Relaxed structures from a DFT study of interstitial Li at the Ga core of the perfect 60° dislocation in GaP (F-43m)

They can include metastable forms and reference structures, such as a clean host or a free molecule. Learned potentials proposed many of the starting structures, and made any amorphous part.

The defect in the dipole's cell (Ga288LiP288, charge -3), relaxed in r2SCAN:
577
Lattice="18.2202 -18.9769 -0.8794 21.7806 18.9769 0.4988 0 0 15.4207" pbc="T T T"
P 23.799 -0.416 -0.187
Ga 25.959 0.419 -0.206
P 22.112 -3.566 0.012
Ga 17.615 -2.769 -0.007
Ga 24.332 -2.748 0.022
P 20.059 -6.725 0.147
Ga 22.277 -5.929 0.129
P 15.465 -3.61 0.071
P 19.859 -16.204 0.175
Ga 15.486 -15.431 0.227
Ga 22.143 -15.407 0.182
P 22.299 -13.034 0.213
Ga 17.852 -12.256 0.237
Ga 24.571 -12.267 0.234
P 17.898 -9.893 0.242
P 24.622 -9.871 0.214
Ga 20.112 -9.09 0.202
P 26.883 -6.631 0.193
Ga 15.628 -5.959 0.203
P 29.184 -3.26 0.169
P 15.642 -13.069 0.293
Ga 26.878 -9.05 0.254
Ga 29.14 -5.71 0.251
P 10.664 -0.666 0.265
Ga 13.514 -9.134 0.356
P 13.465 -6.802 0.358
Ga 11.186 -2.936 0.381
Ga 31.684 -2.593 0.407
P 11.321 -9.91 0.48
P 32.355 -0.308 0.516
Ga 9.104 -6.142 0.586
P 38.932 -0.42 0.583
Ga 34.611 0.393 0.582
P 6.882 -6.794 0.694
P 9.097 -3.851 0.703
Ga 4.989 -2.746 0.836
P 35.057 2.742 0.784
Ga 33.1 6.747 0.918
P 5.534 -0.426 1.027
Ga 7.878 0.3 1.041
Ga 1.196 0.425 0.983
Ga 30.871 3.775 0.974
P 30.882 6.086 1.028
P 8.492 2.636 1.106
Ga 28.664 9.862 1.133
Ga 10.912 3.328 1.236
P 10.88 5.784 1.216
P 13.132 9.095 1.233
Ga 29.067 0.838 1.275
P 28.684 3.128 1.317
Ga 13.126 6.671 1.289
Ga 26.498 6.798 1.277
P 19.873 9.077 1.339
P 26.453 9.131 1.255
Ga 15.392 9.881 1.297
Ga 22.091 9.883 1.322
P 22.149 12.248 1.333
P 15.458 12.267 1.28
Ga 17.728 13.038 1.332
Ga 24.36 13.078 1.301
P 15.619 2.73 1.427
Ga 24.493 3.576 1.435
P 17.692 5.913 1.375
P 24.334 5.937 1.35
Ga 19.914 6.709 1.381
P 17.936 15.403 1.37
P 24.54 15.433 1.366
Ga 20.217 16.216 1.393
P 13.86 -0.512 1.504
P 22.323 2.751 1.506
Ga 17.839 3.541 1.466
Ga 16.008 0.369 1.608
P 20.52 -0.419 1.711
Ga 22.699 0.399 1.723
P 27.127 -0.303 1.773
P 18.752 -3.573 1.942
Ga 20.943 -2.767 1.913
P 25.575 -3.495 1.987
Ga 14.343 -2.814 1.979
Ga 27.83 -2.58 2.021
P 16.548 -16.232 2.138
Ga 18.784 -15.406 2.112
Ga 21.188 -12.242 2.141
P 21.239 -9.871 2.132
Ga 23.48 -9.079 2.132
P 16.738 -6.748 2.13
P 23.445 -6.701 2.071
Ga 18.927 -5.934 2.067
Ga 25.683 -5.87 2.097
P 18.95 -13.041 2.157
Ga 14.572 -12.262 2.235
P 27.997 -9.904 2.2
Ga 16.795 -9.103 2.175
P 30.268 -6.601 2.205
P 14.603 -9.916 2.268
Ga 12.366 -6.043 2.302
Ga 32.566 -5.881 2.319
P 12.255 -3.721 2.288
P 32.742 -3.512 2.342
Ga 10.217 -9.176 2.432
Ga 35.082 -2.753 2.423
Ga 31.214 0.633 2.416
P 10.198 -6.866 2.487
P 35.659 -0.43 2.492
Ga 37.91 0.396 2.522
Ga 5.845 -5.971 2.644
P 5.937 -3.63 2.739
Ga 8.148 -2.972 2.67
Ga 34.041 3.601 2.73
P 34.155 5.942 2.822
P 2.228 -0.392 2.91
P 31.854 2.895 2.857
P 8.77 -0.704 2.993
Ga 4.513 0.416 2.95
P 5.016 2.757 2.987
Ga 7.365 3.482 3.027
P 7.466 5.88 3.049
Ga 29.785 6.805 2.993
P 29.767 9.125 3.038
Ga 9.75 6.642 3.122
Ga 12.009 9.948 3.14
P 12.171 2.616 3.204
P 14.301 5.893 3.241
P 27.585 6.074 3.207
P 16.52 9.079 3.237
P 23.183 9.088 3.243
Ga 25.371 9.927 3.183
P 25.409 12.267 3.212
Ga 12.62 0.243 3.322
Ga 14.408 3.501 3.313
Ga 27.678 3.744 3.31
P 21.035 5.919 3.316
Ga 16.544 6.698 3.286
Ga 23.233 6.726 3.276
Ga 18.762 9.868 3.262
P 18.829 12.238 3.261
Ga 21.069 13.044 3.266
P 21.273 15.407 3.315
Ga 23.517 16.247 3.307
P 19.002 2.749 3.419
P 25.575 2.801 3.388
Ga 21.198 3.555 3.412
P 17.183 -0.427 3.582
Ga 19.359 0.392 3.594
P 23.866 -0.395 3.688
Ga 26.035 0.472 3.67
Ga 17.613 -2.769 3.847
P 15.464 -3.611 3.926
P 22.12 -3.557 3.867
Ga 24.342 -2.737 3.877
P 19.861 -16.203 4.032
Ga 22.144 -15.407 4.038
P 20.062 -6.721 4.002
P 26.881 -6.632 4.047
Ga 22.281 -5.923 3.984
P 29.176 -3.267 4.015
Ga 15.484 -15.432 4.076
P 15.643 -13.068 4.146
P 22.299 -13.034 4.068
Ga 17.853 -12.255 4.091
Ga 24.571 -12.267 4.089
P 17.9 -9.891 4.097
P 24.622 -9.871 4.069
Ga 20.114 -9.087 4.057
Ga 26.877 -9.05 4.109
Ga 15.626 -5.961 4.058
Ga 29.137 -5.713 4.1
P 10.665 -0.663 4.121
Ga 13.51 -9.139 4.21
P 13.463 -6.806 4.213
Ga 11.187 -2.933 4.237
P 11.317 -9.92 4.335
Ga 31.658 -2.618 4.25
P 32.325 -0.33 4.268
Ga 9.105 -6.138 4.441
P 38.937 -0.421 4.448
Ga 34.597 0.399 4.397
P 6.883 -6.786 4.548
P 9.098 -3.847 4.558
P 35.053 2.745 4.63
Ga 4.989 -2.747 4.691
Ga 1.198 0.426 4.844
Ga 30.857 3.741 4.838
Ga 33.091 6.733 4.774
P 5.534 -0.427 4.881
Ga 7.878 0.3 4.895
P 30.874 6.06 4.89
P 8.492 2.636 4.961
Ga 28.663 9.873 4.986
Ga 10.911 3.327 5.091
P 10.88 5.784 5.071
Ga 13.125 6.672 5.145
Ga 26.477 6.847 5.113
P 13.131 9.096 5.089
P 26.444 9.167 5.102
P 15.458 12.266 5.139
P 28.73 2.935 5.221
P 17.694 5.914 5.229
P 24.33 5.946 5.207
Ga 19.916 6.709 5.236
P 19.875 9.077 5.193
Ga 15.392 9.881 5.154
Ga 22.094 9.882 5.175
P 22.15 12.247 5.187
Ga 17.728 13.036 5.189
Ga 24.363 13.072 5.157
P 17.937 15.4 5.229
P 24.541 15.429 5.221
P 15.621 2.73 5.282
Ga 17.841 3.542 5.319
Ga 24.482 3.583 5.304
Ga 20.218 16.215 5.25
P 13.861 -0.511 5.36
P 22.314 2.755 5.36
Ga 16.01 0.37 5.464
P 20.513 -0.42 5.557
P 27.192 -0.326 5.641
Ga 22.687 0.402 5.558
P 18.753 -3.573 5.796
P 25.573 -3.504 5.843
Ga 14.345 -2.813 5.835
Ga 20.943 -2.766 5.765
P 23.443 -6.704 5.926
Ga 18.929 -5.933 5.921
Ga 27.835 -2.61 5.879
P 16.541 -16.233 5.991
Ga 18.78 -15.407 5.966
P 18.948 -13.042 6.012
Ga 21.186 -12.243 5.996
P 21.238 -9.872 5.987
Ga 16.798 -9.1 6.03
Ga 23.479 -9.081 5.986
P 16.739 -6.746 5.985
Ga 25.68 -5.876 5.952
Ga 14.58 -12.257 6.09
P 14.606 -9.912 6.123
P 27.997 -9.902 6.055
P 30.266 -6.594 6.06
P 12.256 -3.719 6.143
Ga 12.368 -6.041 6.157
Ga 32.563 -5.873 6.176
P 32.736 -3.498 6.195
Ga 31.458 0.581 6.236
Ga 29.114 0.788 6.245
Ga 10.22 -9.171 6.285
P 10.199 -6.862 6.341
Ga 35.078 -2.746 6.274
P 35.617 -0.418 6.338
Ga 37.885 0.396 6.372
Ga 5.845 -5.971 6.501
Ga 8.147 -2.973 6.526
P 5.936 -3.63 6.595
Ga 34.067 3.613 6.59
P 31.892 2.895 6.712
P 34.165 5.951 6.678
P 8.768 -0.705 6.849
P 2.234 -0.393 6.766
Ga 4.516 0.416 6.806
P 5.018 2.758 6.843
Ga 29.784 6.82 6.838
Ga 7.366 3.482 6.882
P 7.467 5.881 6.904
P 29.769 9.138 6.89
P 27.568 6.138 7.03
Ga 9.751 6.643 6.977
Ga 12.009 9.951 6.995
P 12.171 2.615 7.058
Ga 27.664 3.834 7.081
P 14.301 5.892 7.096
Ga 16.544 6.697 7.141
Ga 23.233 6.733 7.132
P 16.521 9.077 7.092
P 23.182 9.092 7.101
Ga 18.763 9.867 7.117
Ga 25.373 9.922 7.05
P 18.83 12.236 7.116
P 25.41 12.264 7.074
Ga 21.07 13.043 7.121
Ga 12.619 0.242 7.177
P 25.593 2.794 7.231
Ga 14.408 3.5 7.167
P 21.036 5.92 7.173
P 21.275 15.406 7.17
Ga 23.518 16.247 7.161
P 19 2.75 7.275
Ga 21.195 3.555 7.269
P 17.189 -0.425 7.439
Ga 19.367 0.393 7.449
P 23.812 -0.408 7.53
Ga 25.973 0.432 7.499
P 22.115 -3.562 7.721
Ga 17.615 -2.768 7.703
Ga 24.335 -2.742 7.728
Ga 22.279 -5.926 7.839
P 15.466 -3.609 7.781
P 19.859 -16.204 7.886
Ga 15.492 -15.43 7.936
Ga 22.143 -15.407 7.892
P 22.299 -13.033 7.923
Ga 17.854 -12.255 7.948
Ga 24.571 -12.267 7.945
P 24.622 -9.87 7.924
Ga 20.114 -9.088 7.912
P 20.061 -6.723 7.857
P 26.883 -6.63 7.902
Ga 15.629 -5.958 7.913
P 29.181 -3.257 7.877
P 15.644 -13.067 8.003
P 17.899 -9.892 7.953
Ga 26.878 -9.049 7.964
Ga 29.139 -5.709 7.96
P 10.664 -0.665 7.975
Ga 13.515 -9.133 8.066
P 13.465 -6.801 8.068
Ga 11.186 -2.935 8.092
Ga 31.674 -2.604 8.115
P 11.322 -9.908 8.19
P 32.36 -0.318 8.211
Ga 9.104 -6.14 8.296
P 38.931 -0.42 8.294
Ga 34.618 0.398 8.291
P 6.882 -6.79 8.405
P 9.097 -3.849 8.414
Ga 4.989 -2.746 8.547
P 35.064 2.745 8.491
Ga 33.102 6.75 8.626
P 5.535 -0.426 8.737
Ga 1.195 0.425 8.694
Ga 30.875 3.783 8.675
P 30.883 6.092 8.736
Ga 7.878 0.301 8.751
Ga 29.094 0.843 8.778
P 8.492 2.636 8.816
Ga 28.663 9.867 8.844
Ga 10.912 3.328 8.946
P 10.88 5.784 8.926
P 13.132 9.095 8.943
P 28.688 3.128 9.024
Ga 13.126 6.671 8.999
Ga 26.489 6.817 8.989
P 19.873 9.077 9.049
P 26.449 9.145 8.969
Ga 15.393 9.881 9.007
Ga 22.091 9.884 9.032
P 22.149 12.248 9.043
P 15.458 12.266 8.991
Ga 17.729 13.037 9.042
Ga 24.361 13.079 9.011
P 15.619 2.73 9.137
Ga 24.487 3.585 9.137
P 17.692 5.913 9.085
P 24.33 5.945 9.061
Ga 19.913 6.71 9.09
P 17.936 15.403 9.08
P 24.541 15.433 9.077
Ga 20.217 16.216 9.104
P 13.859 -0.512 9.214
P 22.32 2.755 9.216
Ga 17.838 3.542 9.175
Ga 16.007 0.37 9.317
P 20.516 -0.42 9.42
Ga 22.691 0.403 9.424
P 27.163 -0.281 9.499
Ga 20.943 -2.767 9.621
P 18.753 -3.573 9.652
P 25.578 -3.49 9.696
Ga 14.343 -2.814 9.69
Ga 27.833 -2.58 9.732
P 16.549 -16.232 9.849
Ga 18.785 -15.406 9.822
P 21.241 -9.87 9.842
Ga 23.481 -9.077 9.842
P 16.738 -6.748 9.841
P 23.448 -6.698 9.782
Ga 18.928 -5.934 9.777
Ga 25.686 -5.868 9.806
P 18.951 -13.04 9.867
Ga 14.574 -12.262 9.945
Ga 21.189 -12.241 9.852
P 27.997 -9.903 9.91
Ga 16.796 -9.103 9.886
P 30.268 -6.6 9.914
P 14.604 -9.916 9.978
Ga 12.366 -6.043 10.013
Ga 32.566 -5.881 10.03
P 12.255 -3.721 9.999
Ga 10.218 -9.176 10.142
P 32.742 -3.511 10.051
Ga 35.083 -2.753 10.132
Ga 31.242 0.639 10.076
P 10.198 -6.866 10.198
P 35.654 -0.429 10.204
Ga 37.908 0.396 10.233
Ga 5.845 -5.97 10.356
P 5.937 -3.629 10.45
Ga 8.148 -2.972 10.381
Ga 34.051 3.603 10.436
P 34.156 5.944 10.531
P 2.228 -0.392 10.62
P 31.863 2.897 10.554
P 8.77 -0.704 10.704
Ga 4.513 0.415 10.661
P 5.016 2.757 10.698
Ga 7.366 3.482 10.737
Ga 29.787 6.808 10.701
P 29.767 9.127 10.749
P 7.466 5.88 10.759
Ga 9.75 6.642 10.832
Ga 12.009 9.947 10.85
P 12.171 2.615 10.914
P 27.582 6.087 10.914
P 16.52 9.079 10.948
Ga 25.369 9.931 10.898
P 25.408 12.27 10.926
Ga 12.62 0.243 11.033
Ga 14.408 3.501 11.023
Ga 27.671 3.764 11.009
P 14.301 5.893 10.952
P 21.032 5.921 11.027
Ga 16.544 6.698 10.997
Ga 23.229 6.729 10.988
P 23.181 9.091 10.955
Ga 18.762 9.868 10.973
P 18.829 12.237 10.971
Ga 21.069 13.044 10.977
P 21.274 15.407 11.025
Ga 23.517 16.247 11.018
P 18.998 2.749 11.128
P 25.567 2.814 11.096
Ga 21.193 3.557 11.121
P 17.18 -0.428 11.292
Ga 19.355 0.392 11.303
P 23.841 -0.407 11.398
Ga 25.98 0.48 11.367
P 15.463 -3.613 11.636
P 22.119 -3.559 11.577
Ga 17.612 -2.77 11.558
Ga 24.343 -2.747 11.589
Li 28.915 0.672 11.551
P 19.861 -16.203 11.743
Ga 22.144 -15.407 11.748
P 20.062 -6.721 11.712
Ga 22.281 -5.925 11.694
P 29.178 -3.266 11.727
Ga 15.485 -15.431 11.788
P 22.299 -13.033 11.779
Ga 17.853 -12.255 11.802
Ga 24.571 -12.267 11.8
P 17.899 -9.892 11.807
P 24.622 -9.871 11.779
Ga 20.114 -9.087 11.767
Ga 26.878 -9.051 11.819
P 26.882 -6.632 11.757
Ga 15.625 -5.963 11.768
Ga 29.14 -5.718 11.811
P 10.665 -0.664 11.831
P 15.642 -13.068 11.857
Ga 13.509 -9.141 11.921
P 13.462 -6.808 11.923
Ga 11.187 -2.934 11.948
P 11.315 -9.924 12.045
Ga 31.665 -2.618 11.962
P 32.314 -0.32 11.975
Ga 34.595 0.402 12.111
Ga 9.104 -6.138 12.152
P 38.936 -0.421 12.159
P 6.882 -6.788 12.259
P 9.098 -3.848 12.269
P 35.051 2.747 12.341
Ga 4.989 -2.747 12.402
Ga 30.859 3.733 12.538
Ga 33.09 6.729 12.484
P 5.534 -0.427 12.591
Ga 7.878 0.3 12.606
Ga 1.198 0.426 12.554
P 30.871 6.051 12.596
P 8.492 2.635 12.671
Ga 28.663 9.871 12.698
Ga 10.912 3.327 12.802
P 10.88 5.784 12.781
Ga 26.477 6.845 12.828
P 13.132 9.095 12.8
P 26.444 9.165 12.815
P 15.458 12.266 12.85
P 28.736 2.895 12.906
P 17.693 5.913 12.941
P 24.327 5.947 12.917
Ga 13.125 6.671 12.855
Ga 19.915 6.709 12.948
P 19.874 9.077 12.904
Ga 15.392 9.881 12.865
Ga 22.093 9.882 12.888
P 22.149 12.247 12.898
Ga 17.729 13.036 12.899
Ga 24.362 13.073 12.87
P 17.938 15.4 12.939
P 24.541 15.43 12.933
P 15.621 2.73 12.993
Ga 17.84 3.541 13.031
Ga 24.471 3.586 13.016
Ga 20.218 16.215 12.96
P 13.861 -0.512 13.071
P 22.307 2.754 13.069
Ga 16.009 0.37 13.175
P 20.504 -0.423 13.266
Ga 22.674 0.402 13.274
P 27.199 -0.329 13.351
P 18.751 -3.575 13.506
Ga 14.344 -2.814 13.545
Ga 20.941 -2.769 13.477
P 23.443 -6.704 13.637
Ga 18.927 -5.935 13.632
P 25.572 -3.506 13.557
Ga 27.836 -2.624 13.597
P 16.539 -16.233 13.703
Ga 18.779 -15.408 13.677
P 18.947 -13.042 13.723
Ga 21.186 -12.244 13.707
P 21.238 -9.873 13.697
Ga 16.796 -9.103 13.74
Ga 23.479 -9.082 13.697
P 16.737 -6.748 13.696
Ga 25.681 -5.879 13.664
Ga 14.577 -12.26 13.801
P 14.604 -9.915 13.833
P 27.998 -9.902 13.766
P 30.267 -6.595 13.772
Ga 12.366 -6.043 13.867
Ga 32.564 -5.871 13.886
P 12.255 -3.721 13.854
P 32.738 -3.496 13.906
Ga 10.218 -9.176 13.995
Ga 35.08 -2.746 13.984
P 35.616 -0.417 14.05
Ga 31.451 0.578 13.954
P 10.198 -6.866 14.052
Ga 37.884 0.396 14.083
Ga 5.844 -5.973 14.212
Ga 8.147 -2.973 14.237
Ga 29.101 0.755 14.208
P 5.936 -3.631 14.306
Ga 34.061 3.607 14.301
P 31.881 2.891 14.421
P 34.161 5.946 14.389
P 2.234 -0.392 14.476
Ga 4.516 0.416 14.516
Ga 29.784 6.809 14.549
P 8.768 -0.705 14.56
P 5.018 2.758 14.553
Ga 7.366 3.482 14.592
P 7.467 5.881 14.614
P 29.767 9.128 14.599
P 27.573 6.108 14.731
Ga 9.751 6.643 14.687
Ga 12.009 9.95 14.706
P 12.171 2.615 14.769
Ga 27.656 3.796 14.786
P 14.301 5.892 14.807
Ga 23.233 6.731 14.846
P 16.521 9.077 14.803
P 23.182 9.091 14.813
Ga 18.762 9.867 14.828
Ga 25.374 9.919 14.763
P 18.83 12.236 14.827
P 25.41 12.262 14.785
Ga 21.069 13.042 14.832
Ga 12.619 0.242 14.888
P 25.581 2.779 14.935
Ga 14.408 3.5 14.878
P 21.036 5.919 14.885
Ga 16.544 6.696 14.852
P 21.275 15.406 14.881
Ga 23.517 16.247 14.872
P 19 2.749 14.987
Ga 21.195 3.554 14.983
P 17.188 -0.426 15.15
Ga 19.366 0.392 15.163
